First-principles data

Task: estimate the PBEsol result for the band of the Si-O stretch of OH bonded to Si (the lower in wavenumber of 2 such; one mode per cell) at the reacting site before the step O-H* + O-Ru(EtCp)* → (O)2Ru* + EtCpH (earlier: Ru(EtCp)(dmpd) binds at O-H and loses dmpd as Hdmpd; dmpd = 2,4-dimethylpentadienyl) on OH-terminated amorphous SiO<sub>2</sub> (4.1 OH nm⁻²) (1.5 nm² cell) (remark: such values missed their lab check in r2SCAN+rVV10; one small patch, and a learned potential made the glass).
Answer: harmonic frequency 882 cm^-1

Q: What does rev-vdW-DF2 give for the band of the bend of CH bonded to two C and Pt (the 4th highest in wavenumber of 5 such; 3 modes per cell) at the reacting site after the step Pt(MeCp)Me3 → C9H15Pt* + H* (Pt(MeCp)Me3 dissociates at a C-H bond of the ring's methyl) on Ru(0001), with a quarter layer of O in hcp hollows (2×2) (1.0 nm² cell) (remark: such values missed their lab check in r2SCAN+rVV10; the product may have lower forms)?
A: The intensity-weighted average harmonic wavenumber is 881 cm^-1.